Calculated properties

Compound	Symmetry	System	Theory	Remark	Result
interphase-boundary diffusion of Ti along coincidence-matched Ru(0001)/N-terminated TiN(111)	-	coincidence-site match of 16:13 surface cells, θ = 13.9°, TiN strain 0.3%, 0.3%	r2SCAN	this method missed its lab check; an idealized interface	excess energy of Ti on a substitutional site over the most favorable Ti configuration there 0.00 eV; energy of the Ti–vacancy complex on Ru sites above the most stable Ti configuration there 0.95 eV
formation of Ta(CH3)2(NH2)Cl2* and CH4* from Ta(CH3)3(NH2)Cl2* and H* on the nitrogen-terminated (10-11) facet of ε-TaN	-	-	harmonic transition-state theory on RPBE//rev-vdW-DF2	a bond is so stretched that an adsorbate may be little more than its pieces; the barrier may be far too high, as the path may not begin at the reactant's lowest pose; the path may not begin at the reactant's pose; no saddle, as the path falls straight to the products	log10 of the reverse rate coefficient in s⁻¹ per surface site at 300 °C, for unit coverages of the reacting species -10.1
shorted capacitor of wurtzite AlN (0001) on Pt(111) and under Ti-ended TiN(111)	-	8 cation planes thick, fcc Pt and rock-salt TiN strained to fit the film, abrupt single-domain model, polarized toward the top interface, planes counted from the interface that the polarization points away from	r2SCAN+rVV10	not checked against measurements; an electrode reconstructed	polar cation–anion offset (out of plane, cation plane no. 1) 0.50 Å; polar cation–anion offset (out of plane, cation plane no. 2) 0.57 Å; polar cation–anion offset (out of plane, cation plane no. 3) 0.57 Å; polar cation–anion offset (out of plane, cation plane no. 4) 0.57 Å; polar cation–anion offset (out of plane, cation plane no. 5) 0.57 Å; polar cation–anion offset (out of plane, cation plane no. 6) 0.57 Å
one N atom on unsupported monolayer graphene containing a six-atom ring vacancy with substitutional O at its 6 edge sites	-	saddle-point configuration for penetration	r2SCAN+rVV10	bonds of the sheet break open	max. harmonic vib. freq. of the guest (frozen host) 1224 cm-1; 2nd highest guest harmonic frequency in the rigid-sheet approximation 748 cm-1; 3rd highest harmonic vibrational frequency of the guest (sheet fixed) 340 cm-1
Mg/Sn co-substituted wurtzite GaN with cation-site fractions of 12.5% Mg and 12.5% Sn	-	stress-free, single Ga36Mg6Sn6N48 special quasirandom structure, lowest-barrier path found without constraints for polarization reversal in 48 formula units	LDA	not checked against measurements	ferroelectric switching barrier 100.0 meV per formula unit
amorphous SiO2 slab bearing 4.1 OH per square nanometer of surface	-	band of the Hf-N stretch of N bonded to two C and Hf (mixed with the N-C stretch of CH3 bonded to N; one mode per cell) at the reacting site before the step (O)2Hf(NEtMe)2* + H2O → (O)2Hf(NEtMe)(OH)* + HNEtMe (earlier: Hf(NEtMe)4 binds at O-H and loses NEtMe as HNEtMe, then the grafted group loses NEtMe as HNEtMe to another O-H), cell area 1.5 nm²	r2SCAN+rVV10	such values missed their lab check in r2SCAN+rVV10; one small patch, and a learned potential made the glass	harm. freq. 540 cm-1; harmonic vibrational frequency upon H-to-D isotopic substitution 486 cm-1
GeO2 on Ge(001)	-	Ge atom (bonded to 4 O at 1.71 to 1.95 Å; 0.0 Å from the defect's centre; 4.4 Å into the amorphous GeO2 from the interface) at a Ge dangling bond (backed by three O) (charge +1; 4.4 Å into the amorphous GeO2 from the interface) in a stack	HSE06	one small model of the interface; atoms move off their sites	net charge on Ge from ground-state IAO population analysis 1.67 e
amorphous 10:1:1 indium-gallium-zinc oxide	-	O atom (bonded to 3 In and 1 Zn; 3.17 Å from the defect) at an O vacancy (charge +2; the missing O was bonded to 2 In and 1 Zn; nearest metals Zn at 2.2 Å, In at 2.3 Å, In at 2.9 Å, Ga at 3.0 Å and In at 3.6 Å)	r2SCAN	not checked against measurements; a learned potential made the glass; without the cell's charged background, about 0.2 eV higher per unit of positive charge; with the core hole its sign may differ	O 1s binding energy shift in the initial-state approximation, relative to the O mean in the pristine film 0.05 eV; initial-state O 1s core-level shift (CLS) from the same atom's binding energy in the pristine structure 0.10 eV
rhombohedral indium gallium zinc oxide	R3m, #160	Sn substitutional on Ga, ordered host, defect in charge state +1	PBEsol (partly with r2SCAN force constants) + T-matrix	not checked against measurements; the defect's scattering is probably a little low; a charged defect's resonance can depend on the cell's size; the real, disordered material conducts heat much less well	ν_res, lowest resonant scattering frequency of phonons, sharp or broad, from phase shifts 3.9 THz
breaking of the silicon–silicon bond in SiH3-SiH3 (a molecular model of silicon) by the HF2⁻ ion in water	-	A-type (associative) path, +1 explicit H2O, 1 M etchant	ωB97M-V/C-PCM//B3LYP-D4	this method missed its lab check; the change with temperature is unreliable; with so few waters the barrier may be far off	log₁₀(k_TST/s⁻¹) per bond (80 °C, [etchant] = 1 M) -2.2
the aqueous oxidation of the Ge-H bond of Ge(GeH3)2(OH)-H (a cluster model of germanium) by HO2⁻	-	3 further explicit waters, etchant at 1 mol/L, one-step oxidation	r2SCAN-D4/SMD//B3LYP-D4	this method missed its lab check; another saddle is lower in this method; ωB97M-V's barriers for Ge and SiGe are far above those from measured etch rates	overall free-energy barrier ΔG‡ (25 °C, largest climb from the reactants or any earlier minimum) 70.1 kJ mol⁻¹; log₁₀(k_TST/s⁻¹) per bond (25 °C, [etchant] = 1 M) 0.5
reaction Co(Me-amd)2* → Co(CH3NC(CH2)NCH3)(Me-amd)* + H* on Si-terminated CoSi2(111) precovered with 16.1 Si per nm²	-	1.49 nm² cell, Me-amd: N,N'-dimethylacetamidinate	harmonic transition-state theory on RPBE//rev-vdW-DF2	may be too fast, as any rise to the separated fragments isn't counted	log10 kf(200 °C) in s⁻¹ -3.1; log10 kf(300 °C) in s⁻¹ -0.5; log10 kf(400 °C) in s⁻¹ 1.4; log10 of the reaction probability per gas-surface collision at 300 °C -10.9
monoclinic Al7BN8	Cm, #8	Si substitutional on N, ordered alloy, Wyckoff position 2a, neighbors: 1 B + 3 Al, mean distance 1.83 Å	G0W0 from r2SCAN + r2SCAN relaxation energies	an unsure finite-size correction; the host's gap may be too narrow; not converged with the cell's size; not checked against measurements	(5+/4+) CTL above the VBM 2.29 eV; (4+/3+) CTL above the VBM 2.37 eV
clean (-111)-oriented monoclinic ZrO2 surface	-	surface O atom (bonded to 3 Zr, and to Al of the adsorbate; 0.5 Å below the adsorbate-free surface's top heavy atom) beside intact adsorbed AlMe2(OiPr), at a coverage of 0.75/nm²	HSE06 ΔSCF on r2SCAN+rVV10 geometries	its lab check passed, but had no case like this	BE(O 1s) relative to E_vac of the surface prior to adsorption (single-line experimental calibration) 535.62 eV; O 1s core-level shift with respect to the substrate line 0.45 eV
the transition state of the gas-phase protolysis Pt(CH3)2CpCl + HCl → Pt(CH3)CpCl2 + CH4	-	singlet path, step 2 of 2	ωB97X-D3(BJ)	-	absolute frequency of the imaginary mode 130 cm-1; r_Pt–H (extra reactant–reactant bond) 2.11 Å; Mayer bond order of the additional Pt–H bond between the two reactants 0.15; net charge of the first reactant fragment from Hirshfeld population analysis 0.58 e
cubic carbon	Fd-3m, #227	substitutional Be atom complexed with the vacancy, charge -1, spin 1/2, about Cs symmetry, nucleus: C with 4 C at 1.53 to 1.54 Å, 2.43 Å from the atom with the most spin, mean of 2 alike	DD-PBE0 on HSE06 geometries	-	carbon-13 contact hyperfine coupling 25.7 MHz; b(¹³C) (where A∥ = a + 2b) 4.13 MHz; spin-up minus spin-down electron count in the atom's Voronoi cell 0.031 electrons
indium phosphide	-	Pt substitutional on In, total spin moment of 2 μB in the +1 charge state and 3 μB in the 0 charge state	HISS	the spin is unsure; such values missed their lab check	Eem^vert (e⁻ capture, initial q = +1) 1.25 eV; vertical excitation energy from the defect level to the CBM, initial charge state 0 1.59 eV; photon energy of vertical emission on hole capture at charge 0, if radiative 0.14 eV; E_abs for hole photoemission to the valence band from q = +1 (vertical) 0.48 eV
gallium phosphide	-	Ti substitutional on Ga, total spin moment of 0 μB in the +1 charge state and 1 μB in the 0 charge state	HSE06	such energies were too low in their lab check	Eem^vert (e⁻ capture, initial q = +1) 1.53 eV; vertical excitation energy from the defect level to the CBM, initial charge state 0 1.84 eV; photon energy of vertical emission on hole capture at charge 0, if radiative 0.41 eV; E_abs for hole photoemission to the valence band from q = +1 (vertical) 0.73 eV
a 4-atom Fe cluster on bare TiC(100)	-	lowest form found, unreacted with the surface	RPBE	the same calculation in r2SCAN+rVV10 missed its lab check; a cluster changed between flat and heaped in this method	energy released per atom when isolated adatoms aggregate into the cluster (positive if exothermic) 0.78 eV; energy to remove one atom from the cluster as an isolated adatom 1.62 eV; formation energy per metal atom (reference: bulk metal) 0.90 eV; cluster binding energy per atom with respect to atoms in vacuum (> 0 if bound) 3.37 eV; fragmentation energy into adsorbed clusters of 2 and 2 atoms 2.11 eV
cluster-model (Si10, H-capped, (100)-like) edge Si(OH)F-Si bond under oxidation by peracetic acid (PAA) with HF in aqueous solution	-	multi-step oxidation pathway, 3 extra explicit waters, 1 mol L⁻¹ pre-associated etchant	ωB97M-V/SMD//B3LYP-D4	this method missed its lab check	G_rel of the reactant complex (RC) at 25 °C, with the infinitely separated reactants set to zero 17.4 kJ mol⁻¹; Gibbs free energy of the first intermediate (adduct) relative to the separated reactants at 25 °C 42.2 kJ mol⁻¹; Gibbs energy ΔG of the 2nd intermediate (addition complex) relative to the infinitely separated reactants at 25 °C 30.5 kJ mol⁻¹; Gibbs energy of the third transition state relative to the separated reactants (Si-O forms, Si-Si breaks, O-O breaks and 4 H transfers, 25 °C) 61.1 kJ/mol; free energy of the product complex with respect to the isolated reactants at 25 °C -515.7 kJ mol⁻¹
the gas-phase dissociative ionization e⁻ + Ga(OH)(Me-amd)2 → Ga(Me-amd)2⁺ + OH + 2 e⁻	-	Me-amd: N,N'-dimethylacetamidinato	ωB97M-V//ωB97X-D3(BJ)	not checked against measurements	thermochemical threshold at 0 K 8.73 eV
added gallium atom in amorphous SiO2 with OH/Si = 1/6	-	ground-state site in each structural model, averaged over models	PBEsol on r2SCAN geometries	not checked against measurements; the glass is a bond-switching model	(3+/1+) CTL above the VBM 0.32 eV; (1+/0) CTL above the VBM 4.25 eV
slab model of the orthorhombic Pca21 Hf0.5Zr0.5O2 (010) surface (free-standing, 6 cation layers)	-	polar axis c, Hf and Zr in alternate planes, 2×1 cell, bare, doped with 1 Ge for Hf per 53 Å² cell, dopants in the second cation layer	PBEsol on r2SCAN+rVV10 geometries	the same calculation in r2SCAN+rVV10 missed its lab check	segregation energy of Ge from the film's middle, negative if favorable -0.443 eV per Ge
monoclinic hafnium oxide	P21/c, #14	S substitutional on O complexed with a Sc substitutional on Hf, energetically preferred configuration in each charge state	HSE06	not checked against measurements	CTL (+1/-1) referenced to the valence band edge, cell volume changed hydrostatically by -1.5% 2.370 eV; CTL (+1/-1) referenced to the valence band edge, cell volume changed hydrostatically by +1.5% 2.371 eV; CTL (+1/-1) referenced to the valence band edge, -2% in-plane biaxial strain on (001) 2.502 eV; CTL (+1/-1) referenced to the valence band edge, +2% in-plane biaxial strain on (001) 2.300 eV; defect level E(+1/-1) − Ev, uniaxially stressed along [100] to -1% strain 2.381 eV; defect level E(+1/-1) − Ev, uniaxially stressed along [100] to +1% strain 2.364 eV
the aqueous cleavage of the Mo-O bond of MoO2(OH)-OMoO2OH (a cluster model of MoO3) by Cl⁻	-	3 further explicit waters, etchant at 1 mol/L, an alternative to the lowest path found, a path on which the metal first binds the new group	ωB97M-V/C-PCM//B3LYP-D4	this method missed its lab check; the metal has fewer neighbors than in many solids, so may react far more easily than its film; the metal may hold too few waters; ωB97M-V's barriers on metals are below measured ones; forms with a further bridge, which can be much lower, were left out	overall free-energy barrier ΔG‡ (25 °C, largest climb from the reactants or any earlier minimum) 61.5 kJ mol⁻¹
cubic ordered Ga0.75Al0.25P	P-43m, #215	Fe interstitial, ordered alloy	r2SCAN	a lower state may be missing	no. of unpaired electrons for defect charge +2 4; no. of unpaired electrons for defect charge +1 3; no. of unpaired electrons for defect charge 0 2; on-site magnetic moment of Fe in the +2 charge state, integrated over the PAW sphere 3.09 μB; on-site magnetic moment of Fe in the +1 charge state, integrated over the PAW sphere 2.67 μB; on-site magnetic moment of Fe in the 0 charge state, integrated over the PAW sphere 2.15 μB
O in an interstitial site at the Σ5 (310)[001] symmetric tilt grain boundary of fcc Cu	-	boundary area 0.20 nm² per oxygen atom, laterally clamped tension normal to the boundary at 0 K, bicrystal with 40 sites, least width 3.6 Å, boundary spacing 12 Å, clean bicrystal length as gauge length, tension counted positive	RPBE	-	σn at ε = 0% -5.5 GPa; σn at ε = 3% -0.7 GPa; σn at ε = 6% 3.3 GPa; σn at ε = 9% 5.8 GPa; σn at ε = 12% 7.8 GPa; σn at ε = 13.5% 8.6 GPa
dissociation of adsorbed RhCl(CO)2 to adsorbed RhCl(CO) and CO on the Rh(111) surface with CH3 preadsorbed at a coverage of 6.0 nm⁻²	-	surface cell area 1.01 nm²	r2SCAN+rVV10//rev-vdW-DF2	the same calculation in rev-vdW-DF2 missed its lab check on clean surfaces' barriers; the barrier may be too high, as the path starts above the reactants' lowest state; the layer rearranges into a higher form than its reference, and a lower one may exist; the search may have missed a lower arrangement of the layer; any barrier to entering the layer is left out; the slab's lower magnetic state isn't used	ETS relative to the gas-phase reactant -3.24 eV
amorphous In-Zn-O with In:Zn = 1:5	-	O atom (bonded to 4 Zn; 3.51 Å from the defect) at an O vacancy holding one H (charge +1; as H on metal; the missing O was bonded to 1 In and 3 Zn; nearest metals In at 2.0 Å, Zn at 2.1 Å, Zn at 2.3 Å, Zn at 3.1 Å and Zn at 3.2 Å)	r2SCAN	such values missed their lab check; a learned potential made the glass	¹⁷O NMR quadrupolar coupling parameter C_Q -2.96 MHz; ηQ 0.64
hexagonal palladium silicide	P-62m, #189	Sb substitutional on Si, most favorable crystallographically distinct site, rich conditions limited only by the pure elements or spontaneous vacancies, no other intermetallics or compounds included	PBEsol on r2SCAN geometries	not checked against measurements	solution energy of Sb under Pd-rich conditions, relative to bulk Sb -1.35 eV; solution energy of Sb under Si-rich conditions, relative to bulk Sb 0.95 eV
TiSi2	P6222	C40 structure, in tension along [0001], other stresses relaxed	PBEsol	past the first instability in r2SCAN	Cauchy stress at 12.5% tensile strain 32.1 GPa; Cauchy stress at 15% tensile strain 34.5 GPa; Cauchy stress at 17.5% tensile strain 35.9 GPa; Cauchy stress at 20% tensile strain 36.2 GPa; Cauchy stress at 22.5% tensile strain 35.7 GPa; Cauchy stress at 25% tensile strain 34.1 GPa
β-silicon nitride	P63/m, #176	C substitutional on Si complexed with a Ge substitutional on Si, charge -1, spin 1/2, about C1 symmetry, nucleus: Si with 4 N at 1.73 to 1.77 Å, 2.99 Å from the atom with the most spin	HSE06	the isotropic part lacks core polarization	²⁹Si Fermi contact term -75.0 MHz; axial component b of the ²⁹Si hyperfine tensor (A∥ = a + 2b) -4.17 MHz